DFT results

1. WTiMo2S8 (space group Imm2), neutral Ti-on-Mo antisite, 24-atom cell, from the pure elements: r2SCAN meta-GGA (remark: doubtful: it includes the strain energy of another functional's geometry) E_f -0.33 eV